Simulation summary

CoAlSi in P2₁/m, at 9 GPa / LAK / D(E) averaged from about 0.2 eV below to about 0.2 eV above E_F: 0.435 states/eV per atom
PtCuZn₄ in C2/m / vdW-DF3-opt1 / D(E) averaged from about 0.2 eV below to about 0.2 eV above E_F: 0.298 states/eV per atom